Simulation summary

Within r2SCAN+rVV10, Rb2CuRhBr6 [P-3m1] (remark: without LO-TO splitting) is found to have a highest phonon wavenumber at q = 0 (without LO–TO splitting) of 237 1/cm. KAgH3 [Pm-3m] was studied in r²SCAN, where its cell volume per atom equals 11.8 A^3/atom.